LAK on r²SCAN geometries predicts that an O atom (bonded to 2 Ga and 1 Zn; 2.84 Å from the defect) at an O vacancy (charge 0; the missing O was bonded to 1 Ga and 2 Zn; nearest metals Ga at 1.5 Å, Zn at 1.7 Å, Zn at 1.9 Å, Ga at 2.7 Å and Ga at 2.7 Å) in InGaZnO4 (amorphous, quench rate = 270 K/ps) (remark: such values missed their lab check; a learned potential made the glass; includes a lasting rearrangement of the glass) has a quadrupole coupling C_Q of ¹⁷O of 5.04 MHz.